[r2SCAN] Co3Ga2Al2 in #166: volumetric swelling on hydrogen uptake = 3.2 %, average binding energy Eb of H inserted into the lattice voids = -0.10 eV, number of H atoms inserted per formula unit = 2, ΔE vs. competing phases (H-filled host) = 93 meV/atom, volume increase per H atom = 1.4 Å^3